DFT results

With r2SCAN, we obtain for Cr3Si-type V3Ni a density of states within about 0.4 eV of the Fermi level of 1.297 states/eV per atom.
Calculations on Sc3ZnO (Pm-3m) with r2SCAN+D3(BJ) yield a density of states within about 0.4 eV of the Fermi level of 0.425 states/eV per atom.